Relaxed structures from a DFT study of the etch step (*N)2(*NH)Zr(NH2) + HF(g) + H2O(g) → (*N)2(*NH)ZrF + H2O(g) + NH3(g) (HF replacing NH2, with H2O as the proton's relay; Zr in place of the reacting Si atom; the site also has a dative bond to *NH) on β-Si3N4(0001) with 6.0 NH2 and 6.0 NH per nm²

They can include metastable forms, forms that only their symmetry keeps from distorting, and reference structures, such as a clean host or a free molecule. Many lattices were held, and may come from another functional. Learned potentials proposed many of the starting structures, and made any amorphous part.

A slab (1 F, 48 H, 69 N, 1 O, 44 Si and 1 Zr atoms), relaxed in r2SCAN+rVV10 with the first 60 atoms held:
164
Lattice="13.1581 0 0 -6.5791 11.3953 0 0 0 25" pbc="T T F"
H 10.907 0.976 6
H 6.859 1.361 6
H 1.971 1.461 6
H 4.328 4.775 6
H 0.28 5.159 6
H 8.55 5.26 6
H -2.251 8.573 6
H 6.859 8.958 6
H 1.971 9.058 6
H 4.546 1.866 6.36
H -0.657 2.727 6.36
H 9.269 3.005 6.359
H -2.033 5.664 6.36
H 5.922 6.525 6.36
H 2.689 6.803 6.359
H 4.546 9.463 6.36
H -0.657 10.323 6.36
H -3.89 10.602 6.359
N 8.772 0 7.197
Si 10.487 0.212 7.197
Si 7.731 1.379 7.197
Si 1.52 2.207 7.197
N -0.203 2.392 7.197
N 4.609 2.426 7.197
N 8.752 2.779 7.197
N 2.193 3.798 7.197
Si 3.908 4.011 7.197
Si 1.152 5.177 7.197
Si 8.099 6.006 7.197
N -1.97 6.225 7.197
N 6.376 6.191 7.197
N 2.173 6.577 7.197
N -4.386 7.597 7.197
Si -2.672 7.809 7.197
Si 7.731 8.975 7.197
Si 1.52 9.804 7.197
N -0.203 9.989 7.197
N 4.609 10.023 7.197
N -4.406 10.375 7.197
N 4.386 0 8.649
N 10.985 1.02 8.649
N 1.97 1.372 8.649
N 6.783 1.406 8.649
Si 5.059 1.591 8.649
Si -1.152 2.42 8.649
Si 9.251 3.586 8.649
N -2.193 3.799 8.649
N 4.406 4.818 8.649
N 0.203 5.205 8.649
N 8.549 5.171 8.649
Si -1.52 5.389 8.649
Si 5.427 6.218 8.649
Si 2.672 7.384 8.649
N 4.386 7.597 8.649
N -2.173 8.617 8.649
N 1.97 8.969 8.649
N 6.782 9.003 8.649
Si 5.059 9.188 8.649
Si -1.152 10.017 8.649
Si -3.908 11.183 8.649
N 8.765 0.02 10.138
Si 10.492 0.215 10.109
Si 7.728 1.41 10.111
Si 1.507 2.208 10.096
N -0.22 2.397 10.107
N 4.61 2.413 10.098
N 8.753 2.809 10.105
N 2.197 3.802 10.147
Si 3.914 4.005 10.111
Si 1.159 5.19 10.117
Si 8.082 5.995 10.103
N -1.951 6.212 10.099
N 6.359 6.193 10.094
N 2.183 6.595 10.099
N 8.77 7.578 10.134
Si -2.667 7.79 10.097
Si 7.736 8.96 10.094
Si 1.519 9.818 10.095
N -0.205 9.98 10.085
N 4.613 10.019 10.092
N -4.356 10.311 10.056
N 2.005 1.283 11.418
Si 5.038 1.563 11.546
N -2.172 8.603 11.548
Si -1.137 9.98 11.539
Si -3.872 11.147 11.472
N 10.982 1.014 11.566
N 6.77 1.452 11.576
Si -1.141 2.407 11.596
Si 9.259 3.619 11.566
N 4.434 4.795 11.577
N 0.231 5.22 11.582
N 8.534 5.191 11.568
Si -1.489 5.389 11.567
Si 5.419 6.22 11.558
Si 2.67 7.42 11.553
N 4.393 7.613 11.643
N 1.965 8.997 11.551
N 6.806 9.062 11.559
Si 5.077 9.206 11.557
N -2.166 11.353 11.613
N -2.181 3.805 11.659
N 4.355 2.359 12.931
N -2.031 6.268 12.931
N 6.438 6.279 12.927
N 2.161 6.581 12.944
N -0.149 10.001 12.933
N 4.563 10.071 12.94
Si 10.471 0.247 13.036
Si 7.726 1.388 13.02
N -0.176 2.35 13.012
N 8.749 2.752 12.951
Si 8.131 6.068 13.011
Si -2.673 7.841 13.016
Si 7.726 9.043 13.028
Si 1.548 9.814 13.02
N -4.42 10.464 12.973
Si 3.921 4.051 13.064
Si 1.146 5.199 13.073
N 8.754 0.016 13.18
N -4.383 7.674 13.173
N 2.244 3.908 13.318
Zr 1.801 1.907 13.353
H 9.52 2.671 13.619
H -2.419 5.637 13.633
H 2.895 6.589 13.649
H 6.101 6.979 13.59
H 4.177 9.433 13.637
H -3.624 10.326 13.605
H -0.552 10.615 13.636
H -0.511 3.056 13.678
H 4.787 1.961 13.766
N 6.711 1.423 14.44
N 8.69 5.246 14.421
N -2.234 8.752 14.425
N 2.101 9.004 14.441
N 6.735 8.959 14.438
N 10.834 1.129 14.466
H 8.44 4.273 14.528
N 4.579 4.747 14.474
N 0.129 5.154 14.451
H 5.488 5.177 14.522
H -0.561 5.88 14.57
H 1.754 8.074 14.628
H -1.244 8.879 14.588
H 6.084 9.715 14.602
H 11.768 1.41 14.728
H 6.456 2.349 14.771
H 7.087 0.899 15.221
H 10.275 0.896 15.275
H 4.032 4.778 15.32
H 0.58 4.908 15.327
H 8.616 5.754 15.292
H -2.688 8.412 15.264
H 7.234 8.709 15.281
H 2.117 9.572 15.278
N 2.152 1.157 15.379
H 2.344 0.171 15.526
H 2.814 1.669 15.959
H 0.835 1.582 16.153
O 0.034 2.076 16.615
H 0.75 3.342 16.914
F 1.306 4.15 17.026
H -0.162 1.601 17.428

A slab (1 F, 48 H, 69 N, 1 O, 44 Si and 1 Zr atoms), relaxed in r2SCAN+rVV10 with the first 60 atoms held:
164
Lattice="13.1581 0 0 -6.5791 11.3953 0 0 0 25" pbc="T T F"
H 10.907 0.976 6
H 6.859 1.361 6
H 1.971 1.461 6
H 4.328 4.775 6
H 0.28 5.159 6
H 8.55 5.26 6
H -2.251 8.573 6
H 6.859 8.958 6
H 1.971 9.058 6
H 4.546 1.866 6.36
H -0.657 2.727 6.36
H 9.269 3.005 6.359
H -2.033 5.664 6.36
H 5.922 6.525 6.36
H 2.689 6.803 6.359
H 4.546 9.463 6.36
H -0.657 10.323 6.36
H -3.89 10.602 6.359
N 8.772 0 7.197
Si 10.487 0.212 7.197
Si 7.731 1.379 7.197
Si 1.52 2.207 7.197
N -0.203 2.392 7.197
N 4.609 2.426 7.197
N 8.752 2.779 7.197
N 2.193 3.798 7.197
Si 3.908 4.011 7.197
Si 1.152 5.177 7.197
Si 8.099 6.006 7.197
N -1.97 6.225 7.197
N 6.376 6.191 7.197
N 2.173 6.577 7.197
N -4.386 7.597 7.197
Si -2.672 7.809 7.197
Si 7.731 8.975 7.197
Si 1.52 9.804 7.197
N -0.203 9.989 7.197
N 4.609 10.023 7.197
N -4.406 10.375 7.197
N 4.386 0 8.649
N 10.985 1.02 8.649
N 1.97 1.372 8.649
N 6.783 1.406 8.649
Si 5.059 1.591 8.649
Si -1.152 2.42 8.649
Si 9.251 3.586 8.649
N -2.193 3.799 8.649
N 4.406 4.818 8.649
N 0.203 5.205 8.649
N 8.549 5.171 8.649
Si -1.52 5.389 8.649
Si 5.427 6.218 8.649
Si 2.672 7.384 8.649
N 4.386 7.597 8.649
N -2.173 8.617 8.649
N 1.97 8.969 8.649
N 6.782 9.003 8.649
Si 5.059 9.188 8.649
Si -1.152 10.017 8.649
Si -3.908 11.183 8.649
N 8.766 0.014 10.134
Si 10.491 0.212 10.105
Si 7.731 1.404 10.107
Si 1.509 2.2 10.118
N -0.219 2.396 10.094
N 4.614 2.415 10.095
N 8.75 2.807 10.105
N 2.194 3.799 10.143
Si 3.906 4.004 10.105
Si 1.157 5.184 10.117
Si 8.087 6 10.1
N -1.949 6.212 10.102
N 6.363 6.195 10.091
N 2.18 6.593 10.096
N 8.772 7.584 10.134
Si -2.665 7.791 10.098
Si 7.739 8.97 10.096
Si 1.516 9.814 10.095
N -0.208 9.981 10.088
N 4.614 10.017 10.092
N -4.361 10.328 10.068
N 1.993 1.315 11.472
Si 5.045 1.568 11.54
Si 5.413 6.217 11.542
N 1.968 8.992 11.55
Si -1.145 9.987 11.542
Si -3.891 11.178 11.489
N 10.975 1.016 11.558
N 6.777 1.436 11.573
Si -1.137 2.412 11.571
Si 9.257 3.618 11.564
N 4.414 4.81 11.56
N 0.234 5.214 11.586
N 8.538 5.194 11.566
Si -1.483 5.387 11.571
Si 2.664 7.408 11.552
N 4.39 7.609 11.645
N -2.173 8.604 11.551
N 6.804 9.059 11.562
Si 5.077 9.199 11.552
N -2.174 11.362 11.629
N -2.187 3.807 11.657
N -0.147 2.356 12.939
N 4.427 2.4 12.92
N -2.023 6.269 12.944
N 6.44 6.253 12.909
N 2.156 6.562 12.936
N -0.144 9.998 12.929
N 4.552 10.053 12.942
Si 10.485 0.245 13.027
Si 7.734 1.376 13.012
N 8.747 2.75 12.956
Si 3.92 4.057 13.044
Si 8.133 6.067 13.007
Si -2.671 7.845 13.02
Si 7.728 9.037 13.033
Si 1.55 9.81 13.016
N -4.437 10.467 12.986
Si 1.155 5.169 13.083
N 8.768 0.011 13.185
N -4.383 7.669 13.173
N 2.256 3.88 13.329
Zr 1.79 1.873 13.49
H 9.522 2.672 13.619
H -2.45 5.638 13.622
H 6.001 6.799 13.641
H 4.074 9.421 13.588
H -3.642 10.31 13.613
H 4.901 2.038 13.741
H -0.623 2.805 13.717
H 2.874 6.588 13.655
H -0.556 10.572 13.657
N 8.676 5.254 14.426
N -2.248 8.775 14.422
N 2.105 8.99 14.433
N 10.903 1.113 14.46
N 6.727 1.401 14.454
N 4.555 4.816 14.451
N 0.243 5.238 14.528
N 6.819 9.08 14.504
H 5.935 9.577 14.454
H 8.459 4.276 14.556
H 5.538 4.997 14.583
H -0.611 5.768 14.586
H 1.748 8.061 14.613
H 11.88 1.245 14.701
H -1.266 8.839 14.653
H 6.544 2.337 14.806
H 4.157 0.45 14.895
H 6.724 8.226 15.036
N 3.291 0.899 15.184
H 7.146 0.871 15.209
H 0.275 4.458 15.167
H -2.793 8.541 15.244
H 10.382 0.815 15.275
F 0.785 1.752 15.306
H 4.039 4.698 15.31
H 8.712 5.772 15.291
H 2.118 9.551 15.275
H 2.732 0.216 15.725
H 3.552 1.626 15.847
H -5.605 10.172 15.864
H 0.888 0.24 16.312
O -5.284 10.785 16.561

A slab (1 F, 43 H, 68 N, 44 Si and 1 Zr atoms), relaxed in r2SCAN+rVV10 with the first 60 atoms held:
157
Lattice="13.1581 0 0 -6.5791 11.3953 0 0 0 25" pbc="T T F"
H 10.907 0.976 6
H 6.859 1.361 6
H 1.971 1.461 6
H 4.328 4.775 6
H 0.28 5.159 6
H 8.55 5.26 6
H -2.251 8.573 6
H 6.859 8.958 6
H 1.971 9.058 6
H 4.546 1.866 6.36
H -0.657 2.727 6.36
H 9.269 3.005 6.359
H -2.033 5.664 6.36
H 5.922 6.525 6.36
H 2.689 6.803 6.359
H 4.546 9.463 6.36
H -0.657 10.323 6.36
H -3.89 10.602 6.359
N 8.772 0 7.197
Si 10.487 0.212 7.197
Si 7.731 1.379 7.197
Si 1.52 2.207 7.197
N -0.203 2.392 7.197
N 4.609 2.426 7.197
N 8.752 2.779 7.197
N 2.193 3.798 7.197
Si 3.908 4.011 7.197
Si 1.152 5.177 7.197
Si 8.099 6.006 7.197
N -1.97 6.225 7.197
N 6.376 6.191 7.197
N 2.173 6.577 7.197
N -4.386 7.597 7.197
Si -2.672 7.809 7.197
Si 7.731 8.975 7.197
Si 1.52 9.804 7.197
N -0.203 9.989 7.197
N 4.609 10.023 7.197
N -4.406 10.375 7.197
N 4.386 0 8.649
N 10.985 1.02 8.649
N 1.97 1.372 8.649
N 6.783 1.406 8.649
Si 5.059 1.591 8.649
Si -1.152 2.42 8.649
Si 9.251 3.586 8.649
N -2.193 3.799 8.649
N 4.406 4.818 8.649
N 0.203 5.205 8.649
N 8.549 5.171 8.649
Si -1.52 5.389 8.649
Si 5.427 6.218 8.649
Si 2.672 7.384 8.649
N 4.386 7.597 8.649
N -2.173 8.617 8.649
N 1.97 8.969 8.649
N 6.782 9.003 8.649
Si 5.059 9.188 8.649
Si -1.152 10.017 8.649
Si -3.908 11.183 8.649
N 8.765 0.02 10.138
Si 10.491 0.214 10.107
Si 7.727 1.409 10.112
Si 1.509 2.207 10.098
N -0.22 2.397 10.107
N 4.61 2.413 10.099
N 8.754 2.808 10.106
N 2.197 3.803 10.146
Si 3.914 4.004 10.11
Si 1.159 5.189 10.114
Si 8.083 5.996 10.102
N -1.952 6.212 10.098
N 6.36 6.192 10.094
N 2.182 6.595 10.099
N 8.771 7.578 10.132
Si -2.668 7.791 10.097
Si 7.737 8.96 10.094
Si 1.518 9.817 10.095
N -0.205 9.981 10.084
N 4.612 10.018 10.092
N -4.356 10.311 10.056
N 2.014 1.289 11.42
Si 5.037 1.563 11.549
N -2.171 8.602 11.547
Si -1.139 9.98 11.539
Si -3.873 11.147 11.474
N 10.981 1.015 11.564
N 6.769 1.451 11.577
Si -1.141 2.408 11.594
Si 9.258 3.62 11.567
N 4.431 4.797 11.574
N 0.23 5.22 11.58
N 8.538 5.193 11.567
Si -1.492 5.391 11.567
Si 5.42 6.22 11.557
Si 2.669 7.419 11.553
N 4.392 7.611 11.642
N 1.964 8.995 11.551
N 6.805 9.059 11.558
Si 5.078 9.203 11.555
N -2.167 11.354 11.612
N -2.182 3.806 11.662
N 4.356 2.358 12.941
N -2.022 6.272 12.936
N 6.442 6.278 12.924
N 2.163 6.582 12.949
N -0.15 9.999 12.93
N 4.557 10.066 12.936
Si 10.465 0.241 13.027
Si 7.724 1.387 13.023
N -0.178 2.358 13.014
N 8.747 2.752 12.954
Si 8.134 6.074 13.009
Si -2.67 7.847 13.02
Si 7.724 9.046 13.03
Si 1.545 9.813 13.018
N -4.431 10.469 12.97
Si 3.92 4.05 13.058
Si 1.155 5.194 13.059
N 8.752 0.015 13.178
N -4.38 7.678 13.172
N 2.245 3.909 13.317
Zr 1.796 1.894 13.366
H 9.515 2.674 13.624
H -2.425 5.644 13.632
H 2.918 6.554 13.633
H 6.096 6.958 13.602
H 4.175 9.429 13.635
H -3.667 10.379 13.647
H -0.572 10.58 13.647
H -0.509 3.084 13.658
H 4.803 1.964 13.771
N 6.713 1.422 14.442
N 4.565 4.818 14.446
N 0.124 5.138 14.443
N 8.693 5.249 14.419
N -2.226 8.753 14.424
N 2.099 9.007 14.44
N 6.729 8.958 14.437
N 10.852 1.128 14.455
H 8.441 4.276 14.527
H 5.53 5.107 14.494
H 11.818 1.364 14.632
H -0.555 5.874 14.573
H 1.782 8.062 14.608
H -1.244 8.862 14.631
H 6.086 9.726 14.579
H 6.493 2.342 14.806
H 7.032 0.841 15.205
F 2.163 1.211 15.183
H 10.378 0.815 15.292
H 4.161 4.567 15.337
H 0.596 4.902 15.305
H 8.621 5.759 15.289
H -2.749 8.516 15.257
H 7.255 8.778 15.284
H 2.103 9.563 15.284

A slab (1 F, 48 H, 69 N, 1 O, 44 Si and 1 Zr atoms), relaxed in r2SCAN+rVV10 with the first 60 atoms held:
164
Lattice="13.1581 0 0 -6.5791 11.3953 0 0 0 25" pbc="T T F"
H 10.907 0.976 6
H 6.859 1.361 6
H 1.971 1.461 6
H 4.328 4.775 6
H 0.28 5.159 6
H 8.55 5.26 6
H -2.251 8.573 6
H 6.859 8.958 6
H 1.971 9.058 6
H 4.546 1.866 6.36
H -0.657 2.727 6.36
H 9.269 3.005 6.359
H -2.033 5.664 6.36
H 5.922 6.525 6.36
H 2.689 6.803 6.359
H 4.546 9.463 6.36
H -0.657 10.323 6.36
H -3.89 10.602 6.359
N 8.772 0 7.197
Si 10.487 0.212 7.197
Si 7.731 1.379 7.197
Si 1.52 2.207 7.197
N -0.203 2.392 7.197
N 4.609 2.426 7.197
N 8.752 2.779 7.197
N 2.193 3.798 7.197
Si 3.908 4.011 7.197
Si 1.152 5.177 7.197
Si 8.099 6.006 7.197
N -1.97 6.225 7.197
N 6.376 6.191 7.197
N 2.173 6.577 7.197
N -4.386 7.597 7.197
Si -2.672 7.809 7.197
Si 7.731 8.975 7.197
Si 1.52 9.804 7.197
N -0.203 9.989 7.197
N 4.609 10.023 7.197
N -4.406 10.375 7.197
N 4.386 0 8.649
N 10.985 1.02 8.649
N 1.97 1.372 8.649
N 6.783 1.406 8.649
Si 5.059 1.591 8.649
Si -1.152 2.42 8.649
Si 9.251 3.586 8.649
N -2.193 3.799 8.649
N 4.406 4.818 8.649
N 0.203 5.205 8.649
N 8.549 5.171 8.649
Si -1.52 5.389 8.649
Si 5.427 6.218 8.649
Si 2.672 7.384 8.649
N 4.386 7.597 8.649
N -2.173 8.617 8.649
N 1.97 8.969 8.649
N 6.782 9.003 8.649
Si 5.059 9.188 8.649
Si -1.152 10.017 8.649
Si -3.908 11.183 8.649
N 8.767 0.019 10.134
Si 10.49 0.213 10.095
Si 7.724 1.408 10.112
Si 1.508 2.201 10.102
N -0.22 2.401 10.104
N 4.604 2.411 10.097
N 8.756 2.805 10.108
Si 3.911 4.003 10.11
Si 1.159 5.189 10.116
Si 8.085 5.995 10.107
N -1.947 6.216 10.097
N 6.36 6.19 10.094
N 2.183 6.596 10.102
N 8.771 7.578 10.13
Si -2.668 7.793 10.097
Si 7.738 8.959 10.092
Si 1.515 9.816 10.097
N -0.207 9.98 10.086
N 4.614 10.019 10.094
N -4.356 10.308 10.054
N 2.195 3.799 10.152
N 1.98 1.27 11.427
Si 5.03 1.56 11.546
N -2.171 8.601 11.548
Si -1.143 9.983 11.542
Si -3.883 11.141 11.477
N 10.991 1.02 11.554
N 6.759 1.437 11.565
Si -1.137 2.428 11.588
Si 9.256 3.621 11.57
N -2.183 3.814 11.65
N 4.423 4.797 11.575
N 0.235 5.222 11.586
N 8.545 5.196 11.571
Si -1.488 5.397 11.564
Si 5.421 6.214 11.558
Si 2.668 7.423 11.556
N 4.393 7.609 11.644
N 1.962 8.998 11.556
N 6.806 9.059 11.559
Si 5.082 9.195 11.554
N -2.176 11.353 11.612
N 4.341 2.358 12.935
N 8.729 2.746 12.931
N -2.016 6.271 12.936
N 6.443 6.256 12.922
N -0.161 9.998 12.939
N 4.552 10.06 12.942
Si 10.421 0.21 12.952
Si 7.699 1.396 13.024
N -0.201 2.39 13.026
Si 8.133 6.051 13.029
N 2.159 6.6 12.959
Si -2.672 7.842 13.018
Si 7.729 9.025 13.03
Si 1.531 9.809 13.03
N -4.422 10.448 12.973
N 8.74 0.021 13.15
Si 3.921 4.056 13.064
Si 1.157 5.212 13.071
N -4.379 7.662 13.166
Zr 1.815 1.906 13.378
N 2.245 3.925 13.351
H -0.454 3.198 13.609
H -2.426 5.636 13.622
H 6.084 6.906 13.621
H 4.113 9.422 13.61
H -3.632 10.327 13.614
H -0.555 10.619 13.643
H 2.903 6.59 13.653
H 4.782 1.953 13.765
H 9.219 2.919 13.811
H 11.97 1.426 14.2
N 6.685 1.391 14.43
N 0.115 5.148 14.444
N -2.245 8.753 14.425
N 6.733 8.927 14.432
N 11.049 0.999 14.457
N 4.575 4.816 14.452
H 5.555 5.05 14.518
N 8.688 5.298 14.467
N 2.119 9.068 14.468
H -0.576 5.873 14.572
H -1.265 8.907 14.617
H 6.064 9.664 14.597
H 1.799 8.14 14.705
H 6.489 2.324 14.782
H 8.576 4.345 14.784
H 10.403 1.754 14.923
H 11.178 0.289 15.175
H 7.126 0.882 15.196
H 8.901 5.91 15.24
N 1.961 1.102 15.304
H 4.16 4.565 15.338
H 0.569 4.896 15.311
H -2.741 8.478 15.263
H 7.211 8.661 15.283
H 2.113 9.698 15.267
H 2.033 0.126 15.562
F 9.46 2.577 15.607
H 8.975 1.208 16.225
H 2.027 1.651 16.156
O 8.73 0.271 16.48
H 8.634 0.291 17.436

A slab (45 H, 69 N, 44 Si and 1 Zr atoms), relaxed in r2SCAN+rVV10 with the first 60 atoms held:
159
Lattice="13.1581 0 0 -6.5791 11.3953 0 0 0 25" pbc="T T F"
H 10.907 0.976 6
H 6.859 1.361 6
H 1.971 1.461 6
H 4.328 4.775 6
H 0.28 5.159 6
H 8.55 5.26 6
H -2.251 8.573 6
H 6.859 8.958 6
H 1.971 9.058 6
H 4.546 1.866 6.36
H -0.657 2.727 6.36
H 9.269 3.005 6.359
H -2.033 5.664 6.36
H 5.922 6.525 6.36
H 2.689 6.803 6.359
H 4.546 9.463 6.36
H -0.657 10.323 6.36
H -3.89 10.602 6.359
N 8.772 0 7.197
Si 10.487 0.212 7.197
Si 7.731 1.379 7.197
Si 1.52 2.207 7.197
N -0.203 2.392 7.197
N 4.609 2.426 7.197
N 8.752 2.779 7.197
N 2.193 3.798 7.197
Si 3.908 4.011 7.197
Si 1.152 5.177 7.197
Si 8.099 6.006 7.197
N -1.97 6.225 7.197
N 6.376 6.191 7.197
N 2.173 6.577 7.197
N -4.386 7.597 7.197
Si -2.672 7.809 7.197
Si 7.731 8.975 7.197
Si 1.52 9.804 7.197
N -0.203 9.989 7.197
N 4.609 10.023 7.197
N -4.406 10.375 7.197
N 4.386 0 8.649
N 10.985 1.02 8.649
N 1.97 1.372 8.649
N 6.783 1.406 8.649
Si 5.059 1.591 8.649
Si -1.152 2.42 8.649
Si 9.251 3.586 8.649
N -2.193 3.799 8.649
N 4.406 4.818 8.649
N 0.203 5.205 8.649
N 8.549 5.171 8.649
Si -1.52 5.389 8.649
Si 5.427 6.218 8.649
Si 2.672 7.384 8.649
N 4.386 7.597 8.649
N -2.173 8.617 8.649
N 1.97 8.969 8.649
N 6.782 9.003 8.649
Si 5.059 9.188 8.649
Si -1.152 10.017 8.649
Si -3.908 11.183 8.649
N 8.765 0.019 10.137
Si 10.492 0.215 10.108
Si 7.727 1.409 10.111
Si 1.506 2.202 10.102
N -0.221 2.4 10.103
N 4.611 2.414 10.099
N 8.752 2.808 10.105
Si 3.912 4.004 10.111
Si 1.159 5.189 10.116
Si 8.083 5.996 10.102
N -1.949 6.213 10.098
N 6.359 6.191 10.094
N 2.183 6.595 10.099
N 8.771 7.577 10.134
Si -2.667 7.791 10.097
Si 7.738 8.961 10.093
Si 1.518 9.818 10.095
N -0.205 9.981 10.085
N 4.613 10.019 10.091
N -4.35 10.308 10.055
N 2.196 3.8 10.153
N 1.992 1.275 11.422
Si 5.038 1.565 11.547
N -2.168 8.602 11.549
Si -1.138 9.983 11.54
Si -3.875 11.148 11.474
N 10.982 1.017 11.563
N 6.771 1.454 11.577
Si -1.14 2.413 11.59
Si 9.259 3.62 11.564
N 4.429 4.796 11.577
N 0.233 5.225 11.586
N 8.536 5.191 11.567
Si -1.489 5.39 11.566
Si 5.419 6.219 11.556
Si 2.671 7.42 11.552
N 4.393 7.611 11.64
N 1.963 8.996 11.551
N 6.808 9.061 11.559
Si 5.08 9.203 11.554
N -2.166 11.356 11.614
N -2.184 3.809 11.652
N 4.354 2.363 12.931
N -2.029 6.267 12.935
N 6.44 6.28 12.922
N 2.167 6.584 12.949
N -0.148 10.007 12.932
N 4.559 10.066 12.934
Si 10.472 0.243 13.026
Si 7.728 1.39 13.021
N -0.18 2.381 13
N 8.754 2.752 12.953
Si 8.131 6.071 13.008
Si -2.671 7.843 13.017
Si 7.729 9.044 13.03
Si 1.548 9.817 13.018
N -4.413 10.458 12.973
Si 3.92 4.053 13.065
Si 1.155 5.199 13.069
N 8.757 0.018 13.184
N -4.381 7.673 13.176
Zr 1.792 1.903 13.375
N 2.249 3.922 13.359
H 9.524 2.674 13.621
H -2.436 5.636 13.626
H 2.924 6.558 13.63
H 6.091 6.958 13.6
H 4.179 9.429 13.634
H -3.624 10.335 13.615
H -0.547 10.629 13.631
H -0.542 3.07 13.666
H 4.731 1.933 13.775
N 6.713 1.412 14.439
N 4.586 4.811 14.45
N 8.685 5.246 14.421
N -2.227 8.75 14.424
N 2.099 9.007 14.441
N 6.733 8.966 14.438
N 10.879 1.119 14.457
H 8.439 4.271 14.525
H 5.553 5.094 14.497
N 0.121 5.17 14.451
H 11.856 1.323 14.625
H -0.564 5.903 14.564
H 1.777 8.062 14.6
H -1.24 8.892 14.593
H 6.1 9.741 14.59
H 6.413 2.328 14.754
H 7.111 0.916 15.227
H 10.42 0.784 15.294
N 2.027 1.144 15.322
H 4.169 4.595 15.342
H 0.585 4.943 15.319
H 8.607 5.754 15.291
H -2.701 8.449 15.266
H 7.24 8.745 15.285
H 2.067 9.563 15.286
H 2.108 0.176 15.608
H 2.089 1.718 16.156

A slab (1 F, 48 H, 69 N, 1 O, 44 Si and 1 Zr atoms), relaxed in r2SCAN+rVV10 with the first 60 atoms held:
164
Lattice="13.1581 0 0 -6.5791 11.3953 0 0 0 25" pbc="T T F"
H 10.907 0.976 6
H 6.859 1.361 6
H 1.971 1.461 6
H 4.328 4.775 6
H 0.28 5.159 6
H 8.55 5.26 6
H -2.251 8.573 6
H 6.859 8.958 6
H 1.971 9.058 6
H 4.546 1.866 6.36
H -0.657 2.727 6.36
H 9.269 3.005 6.359
H -2.033 5.664 6.36
H 5.922 6.525 6.36
H 2.689 6.803 6.359
H 4.546 9.463 6.36
H -0.657 10.323 6.36
H -3.89 10.602 6.359
N 8.772 0 7.197
Si 10.487 0.212 7.197
Si 7.731 1.379 7.197
Si 1.52 2.207 7.197
N -0.203 2.392 7.197
N 4.609 2.426 7.197
N 8.752 2.779 7.197
N 2.193 3.798 7.197
Si 3.908 4.011 7.197
Si 1.152 5.177 7.197
Si 8.099 6.006 7.197
N -1.97 6.225 7.197
N 6.376 6.191 7.197
N 2.173 6.577 7.197
N -4.386 7.597 7.197
Si -2.672 7.809 7.197
Si 7.731 8.975 7.197
Si 1.52 9.804 7.197
N -0.203 9.989 7.197
N 4.609 10.023 7.197
N -4.406 10.375 7.197
N 4.386 0 8.649
N 10.985 1.02 8.649
N 1.97 1.372 8.649
N 6.783 1.406 8.649
Si 5.059 1.591 8.649
Si -1.152 2.42 8.649
Si 9.251 3.586 8.649
N -2.193 3.799 8.649
N 4.406 4.818 8.649
N 0.203 5.205 8.649
N 8.549 5.171 8.649
Si -1.52 5.389 8.649
Si 5.427 6.218 8.649
Si 2.672 7.384 8.649
N 4.386 7.597 8.649
N -2.173 8.617 8.649
N 1.97 8.969 8.649
N 6.782 9.003 8.649
Si 5.059 9.188 8.649
Si -1.152 10.017 8.649
Si -3.908 11.183 8.649
N 8.768 0.022 10.131
Si 10.492 0.219 10.109
Si 7.729 1.411 10.113
Si 1.506 2.204 10.102
N -0.221 2.399 10.105
N 4.612 2.413 10.097
N 8.755 2.811 10.108
Si 3.913 4.004 10.116
Si 1.159 5.188 10.118
Si 8.083 5.991 10.106
N -1.946 6.21 10.103
N 6.361 6.195 10.096
N 2.179 6.596 10.099
N 8.772 7.577 10.139
Si -2.663 7.787 10.098
Si 7.741 8.958 10.08
Si 1.52 9.82 10.099
N -0.205 9.976 10.081
N 4.615 10.022 10.09
N -4.355 10.309 10.054
N 2.196 3.799 10.153
N 1.989 1.277 11.427
Si 5.047 1.56 11.54
Si 2.661 7.43 11.548
Si 5.063 9.194 11.545
Si -1.139 9.98 11.533
Si -3.867 11.157 11.462
N 10.997 1.005 11.57
N 6.776 1.454 11.576
Si -1.132 2.409 11.599
Si 9.26 3.618 11.572
N 4.432 4.789 11.583
N 0.241 5.225 11.593
N 8.538 5.195 11.575
Si -1.482 5.384 11.571
Si 5.412 6.216 11.555
N 4.385 7.609 11.619
N -2.174 8.597 11.553
N 1.962 9.005 11.556
N 6.803 9.062 11.55
N -2.165 11.353 11.595
N -2.18 3.804 11.659
N 4.354 2.344 12.92
N -2.03 6.258 12.94
N 6.436 6.312 12.913
N 2.168 6.599 12.948
N -0.162 10.002 12.921
N 4.562 10.044 12.948
Si 10.467 0.235 13.032
Si 7.727 1.378 13.029
N -0.161 2.389 13.005
N 8.755 2.745 12.957
Si 8.113 6.06 13.021
Si -2.656 7.835 13.026
Si 7.781 9.031 12.954
Si 1.528 9.813 13.044
N -4.384 10.439 12.96
Si 3.954 4.034 13.091
Si 1.172 5.208 13.079
N 8.761 0.009 13.159
N -4.38 7.665 13.197
Zr 1.826 1.927 13.376
N 2.278 3.946 13.376
H 9.517 2.662 13.635
H -2.42 5.629 13.641
H 4.169 9.392 13.628
H -3.58 10.302 13.581
H -0.561 10.603 13.638
H -0.52 3.083 13.666
H 2.877 6.687 13.672
H 5.944 6.684 13.732
H 4.724 1.92 13.77
H 6.127 10.036 14.279
N 6.716 1.368 14.441
H 5.748 4.745 14.38
N 8.65 5.238 14.436
N -2.227 8.745 14.435
N 6.769 9.248 14.446
N 10.888 1.098 14.461
H 8.432 4.254 14.518
N 4.764 4.542 14.514
N 0.136 5.173 14.459
N 1.92 9.054 14.513
H 11.863 1.355 14.561
H -0.537 5.914 14.582
H -1.24 8.903 14.599
H 1.736 8.074 14.657
H 6.094 8.43 14.747
H 6.381 2.256 14.8
H 4.386 5.328 15.034
F 5.074 7.522 15.115
H 7.103 0.831 15.207
H 2.571 9.436 15.189
H 7.363 9.491 15.238
H 10.558 0.632 15.299
N 2.133 1.108 15.285
H 0.609 4.948 15.324
H 8.514 5.726 15.311
H -2.674 8.402 15.277
H 2.473 0.193 15.552
H 4.508 8.744 15.979
H 2.225 1.708 16.1
O 4.248 9.636 16.336
H 4.133 9.511 17.281
